First-principles data

Compound; Space group; Case; Method; Remark; net magnetization [μB per atom]
tetragonal TiTaO4; I4_1md, No. 109; -; GGA-PBE; -; 0.2
Mn; Fmmm; -; GGA-PBE; -; 0.0
Cr3S4-type Co3Se4; -; -; GGA-PBEsol; -; 0.0
rhombohedral Mn2Co4GeSb; R-3m, No. 166; under biaxial strain of -3% in the (0001) plane; GGA-PBE; -; 1.3
hexagonal Cr3Fe3Sn2; P-6m2, No. 187; under uniaxial strain of -1% in the [0001] direction; GGA-PBE; -; 0.9
B2 ErZn; -; under uniaxial strain of -2% in the [110] direction; r2SCAN+D4; -; 1.4
orthorhombic MnNi2Zn; Pmmm, No. 47; sheared by +4.5% between the [010] and [100] axes; GGA-PBEsol; -; 1.1
MnTiN2; P63/mmc; -; revPBE; not the ground state; 0.6